{"compound": "RbLi2Bi", "space_group": "R-3m", "method": "PET-MAD-S 1.6 (machine-learned potential)", "bulk modulus [GPa]": 15}